First-principles data

According to LAK on r2SCAN geometries, an O atom (bonded to 3 Ga at 1.85 to 1.91 Å) (the higher in coupling of 2 such) in amorphous Ga2O3 (quenched sample no. 6, free of defects) (remark: such values missed their lab check; a learned potential made the glass) has an oxygen-17 quadrupolar coupling C_Q of 6.19 MHz.

At the harmonic transition-state theory on RPBE//rev-vdW-DF2 level, the reaction Ni(CH2CHCH2)(Cp)* → Ni(CH2CCH2)(Cp)* + H* on Si-terminated NiSi2(111) precovered with 5.2 CH2CHCH2 per nm² (1.15 nm² of surface per periodic cell) (remark: the surface itself rearranges; the layer rearranges into a lower form than its reference; the layer has a lower arrangement that the search missed; counts from the reactant's rearranged layer; the top may be too high, as its layer is in a higher form than the reactant's; the search may have missed a lower arrangement of the layer; may be too fast, as any rise to the separated fragments isn't counted; the reactant is unbound in this method, so this means little) shows a log10 k_fwd (s⁻¹) at 200 °C of -24.2, a log10 k_fwd (s⁻¹) at 300 °C of -18.0 and a log10 k_fwd (s⁻¹) at 400 °C of -13.7.

According to r2SCAN+rVV10 on rescaled rev-vdW-DF2 geometries, N penetration into C49-TiSi2 through its Si-terminated (021) surface (axes a < c < b, the most weakly bound atom of an adsorbed layer of 4.9 N atoms/nm² (4 per cell), with the others left on the surface, from its most stable site on the surface to that up to 2.37 Å deep) (remark: not checked against measurements; the real surface would probably be partly covered by its own adatoms) has an overall electronic energy barrier (w/o ZPVE) of 1.60 eV.

At the r2SCAN ΔSCF level, a Ga atom (with a share of the trapped electrons; neighbours O at 1.89, 1.97 and 2.02 Å; H at 2.05 Å; nearest metal Ga at 2.40 Å; 1.69 Å from the defect) at an O vacancy holding one H (charge -1; as H on metal; the missing O was bonded to 1 In and 2 Ga; nearest metals Ga at 1.7 Å, Ga at 2.1 Å, Ga at 2.5 Å, In at 3.2 Å and In at 3.4 Å) in amorphous indium gallium zinc oxide with an atomic ratio of In:Ga:Zn = 1:2:1 (remark: not checked against measurements; a learned potential made the glass; metals trap two of the electrons, and in HSE06 such forms are almost never as stable as charge +1; includes a lasting rearrangement of the glass; without the cell's charged background, about 0.2 eV higher per unit of positive charge) shows a ΔEB(Ga 2p) with respect to the pristine-film Ga average of -0.49 eV.

According to rev-vdW-DF2, the C2H4 adsorbate on the Hf/N-terminated HfN(100) facet has a change in zero-point vibrational energy (ZPVE) upon adsorption of -0.03 eV, a net QTAIM charge on the adsorbate of -1.09 e, a ΔΦ_ads at an area of 1.03 nm² per adsorbate of 0.57 eV and a top harmonic vibrational frequency of the adsorbed species of 2890 1/cm.

At the DFT (r2SCAN) level, the gallium–nitrogen complex (Ga_Al–N_O) in alpha-alumina [R-3c] (charge-state-specific ground-state geometry) (remark: the spin is unsure; not checked against measurements) shows a lowest principal value of the force dipole tensor at defect charge q = +1, Fermi level at the top of the valence band (positive when it dilates the crystal) of 4.0 eV, an intermediate principal value of the elastic dipole tensor (positive = expansive) for charge state +1, Fermi level at the VBM of 12.0 eV and a highest elastic dipole principal value for the defect with charge +1, Fermi level at the top of the valence band (expansion positive) of 15.1 eV.

At the hybrid DFT (HSE06) level, a Si atom (bonded to 3 O at 1.65 to 1.66 Å and 1 Si at 2.49 Å; 1.4 Å from the defect's centre; 2.8 Å into the amorphous SiO2 from the Si/SiO2 interface at the channel's lower face) at an O vacancy (charge 0; 1.7 Å into the amorphous SiO2 from the SiO2/Hf0.5Zr0.5O2 interface nearest the channel's lower face) in a stack of Hf0.5Zr0.5O2/SiO2/Si(001) (remark: one small model of the interface) shows a q_IAO(Si) in the ground state of 1.40 e.

According to r2SCAN on HSE06 geometries, the hafnium–magnesium complex (Hf_Si–Mg_Si) in low quartz (silica) (charge -1, spin 1/2, about C1 symmetry, nucleus: Hf with 5 O at 1.92 to 2.39 Å, part of the defect, 2.01 Å from the atom with the most spin) (remark: HSE06, which gave the structure, may spread the hole too far) has a N↑ − N↓ in the atom's Voronoi cell of -0.004 electrons.

At the r2SCAN with a full core hole level, a hydroxyl's O at interstitial H (charge +1) in a-InGaZnO4 at a low density of 4.75 g/cm³ (remark: such values missed their lab check; a learned potential made the glass; some sites aren't minima in HSE06; some sites include a lasting rearrangement of the glass) shows a center of gravity of the O K-edge absorption between 528 and 548 eV, averaged over the 3 sites with 2 In and 1 Ga nearest neighbors (1 eV broadening, calibrated against the experimental ZnO peak) of 539.55 eV, an O K-edge XAS centroid (528–548 eV, 1 eV broadening, calibrated to the measured ZnO peak, averaged over the 3 O sites bonded to 3 In) of 539.13 eV, a center of gravity of the O K-edge absorption between 528 and 548 eV, averaged over the 3 sites with 1 In and 1 Ga nearest neighbors (1 eV broadening, calibrated against the experimental ZnO peak) of 539.35 eV, a centre of gravity of the oxygen K-edge absorption spectrum over 528–548 eV, with 1 eV broadening and calibration to the measured peak of ZnO, averaged across the 4 sites with 1 In, 1 Ga and 1 Zn as bonded neighbours of 539.18 eV and a center of gravity of the O K-edge absorption between 528 and 548 eV, averaged over the 7 sites with 1 In and 2 Zn nearest neighbors (1 eV broadening, calibrated against the experimental ZnO peak) of 539.27 eV.

At the optB88-vdW//rev-vdW-DF2 level, MoF6(ads) on Mo3Si(110) (Si-term., 3.0 N(CH3)2/nm² preadsorbed) (1.35 nm² of surface per periodic cell) (remark: the same calculation in rev-vdW-DF2 missed its lab check on clean surfaces; the layer rearranges into a higher form than its reference, and a lower one may exist) shows an E_ads (negative if bound) of -2.25 eV and a change in adsorption energy relative to the clean surface (positive = weaker binding) of -0.03 eV.

According to RPBE//r2SCAN+rVV10, the reaction ZrCl4 → ZrCl3* + Cl* (dissociative adsorption) on bare wurtzite ZnO(10-10) (1.34 nm² cell) (remark: r2SCAN+rVV10 missed its lab check on barriers) has an E(TS) − E(adsorbed reactants) of 0.28 eV, a TS energy relative to isolated reactants of -1.72 eV and a reverse barrier of 0.13 eV.

At the hybrid DFT (HSE06) level, In substituting for As near the interface between HfO2 and In-terminated InAs(001) (1.1 Å into the InAs from interface 2, the lower cation-terminated (001) face of InAs against HfO2, at a site bonded to 4 In) (remark: one site in one model) shows a M_tot (spin) for charge state +2 of 0.00 μB, a nearest-neighbor distance of the In atom, to O, charge state +2 of 2.113 Å and an intrinsic atomic orbital charge, In atom, q = +2 of 0.50 e.